{"compound": "amorphous SiO2 with a surface OH density of 4.1 nm⁻²", "system": "band of the antisymmetric deformation of CH3 bonded to C (mixed with the scissor of CH2 bonded to C and N; antisymmetric deformation of CH3 bonded to N; 6 modes per cell) at the reacting site after the step O-H* + Hf(NEtMe)4 → O-Hf(NEtMe)3* + HNEtMe, A_cell = 1.5 nm²", "method": "r2SCAN+rVV10", "remark": "not checked against measurements; one small patch, and a learned potential made the glass; the product may have lower forms", "absolute IR intensity A per cell (E-field perpendicular to the surface) [km/mol]": 19}
{"compound": "Si(100)-(2×1) with coadsorbed NH2 and H (one pair per dimer, all NH2 along one edge of the dimer row)", "system": "band of the Si-H stretch of SiH bonded to three Si (2 modes per cell) at the reacting site after the step N-H* + MoO2Cl2 → N-MoO2Cl* + HCl, A_cell = 1.2 nm²", "method": "DFT-PBEsol", "remark": "not checked against measurements; the product may have lower forms; rough, from few k-points", "IR intensity per cell summed over both in-plane directions [km/mol]": 36}